Simulation summary

formula; case; theory; remark; result
thin melt-quenched TaN liner on bcc W(100); layer atom density 44 per nm², sample mean (N = 2), simulation cell area 161 Å²; r²SCAN; "a learned potential made the layer; the bare face reconstructs in this cell"; "mean interatomic distance of bonded W–N pairs linking added atoms and substrate 2.21 Å; mean interatomic distance of bonded W–Ta pairs linking added atoms and substrate 3.06 Å"
(2×1)-reconstructed Si(100) surface with one Si–NH₂ and one Si–H per dimer, all Si–NH₂ on the same side of the row; "C atom (bonded to H, 2 C and Mg; one of 7 alike) of intact adsorbed MgCp2, adsorbed at an areal density of 0.85/nm²"; r²SCAN ΔSCF on r²SCAN+rVV10 geometries; "not checked against measurements; partly dissociated, with a bond stretched by over 18%"; "C 1s core-level shift with respect to C bound to H, 2 C and Mg in gas-phase magnesocene -2.35 eV; initial-state part of the C 1s shift (relative to C bonded to H, 2 C and Mg in gaseous MgCp2) -1.12 eV; final-state (screening) part of the C 1s shift (relative to C bonded to H, 2 C and Mg in gaseous MgCp2) -1.23 eV"